DFT results

| crystal | space group | system | measured | theory | result |
|---|---|---|---|---|---|
| Cs2LiAlF6 | R-3m | - | - | GGA-PBEsol | formation energy per atom -3.2 eV per atom |
| monoclinic NaNb₃O₆ | C2/m, no. 12 | - | - | r²SCAN | magnetic moment 0.0 μB per atom |
| monoclinic Ca₂(OH)₄·3H₂O | C2, no. 5 | compare: mixture | - | LDA against the same mixture | ΔE_LDA vs. competing-phase mixture 3 meV per atom |
| K2AuAs | Cmcm | - | - | r²SCAN | crystal density 4.93 g/cm3; ΔE vs. competing phases -56 meV per atom; E_coh 2.62 eV per atom |
| orthorhombic Li₂BeGeO₄ | C222₁, no. 20 | - | - | r²SCAN+rVV10 | crystal density 3.48 g/cm3; ΔE vs. competing phases 16 meV per atom; E_coh 5.21 eV per atom |
| tetragonal LiNdSb₂ | P4/nmm, no. 129 | - | - | GGA-PBE | formation energy per atom -0.9 eV per atom |
| LiFeO2 | P6222 | - | LiFeO2 (tetragonal, I41/amd): ordered moment = 4.5 μB (for Fe, 77 K) | r²SCAN+U | highest magnetic moment on any atom 3.73 μB; spontaneous magnetization 0.00 T; magnetic energy difference ΔE = E_other − E_FM (lowest-energy other order) -279.5 meV per magnetic atom |
| monoclinic Hg₂As₃Cl | C2/c, no. 15 | - | - | r²SCAN | magnetic moment 0.0 μB per atom |
| monoclinic LiTiO₂ | C2, no. 5 | - | - | r²SCAN | formation energy per atom -2.9 eV per atom |
| fergusonite-type europium orthotantalate | - | - | - | the free ion's multiplets | effective paramagnetic moment μ_eff of the isolated f-electron ion at 300 K 3.1 μB |
| hexagonal LaMgIn | P6₃/mmc, no. 194 | NSP calculation | - | r²SCAN | formation energy per atom -0.5 eV per atom |
| cubic NbSI | F4̄3m, no. 216 | - | - | r²SCAN+rVV10 | volume 26 Å³/atom |
| TlCuMn2Te3 | Cmme | - | - | r²SCAN+rVV10 | current spin polarization along the optimal direction 0.0 %; maximum altermagnetic splitting ΔE_max 0.00 eV; average altermagnetic spin splitting 0.000 eV; energy of the lowest non-altermagnetic order relative to the lowest altermagnetic order -10.2 meV per magnetic atom |
| monoclinic MnB₂O₄ | C2/c, no. 15 | compare: mixture | - | LDA | V_LDA 7.94 Å³/atom; formation energy in the local density approximation -2.321 eV per atom; largest atomic magnetic moment in the local density approximation 3.97 μB |
| rutile nickel difluoride | - | - | ordered moment = 2 μB (rutile, for Ni) | r²SCAN+U | highest magnetic moment on any atom 1.75 μB; spontaneous magnetization 0.00 T; magnetic energy difference ΔE = E_other − E_FM (lowest-energy other order) -20 meV per magnetic atom |
| hexagonal Pt₂Sn₃ | P6₃/mmc, no. 194 | - | - | GGA-PBE | crystal density 11.10 g/cm3; ΔE vs. competing phases -3 meV per atom; E_coh 4.61 eV per atom; density of states at the Fermi level 0.35 per eV per atom |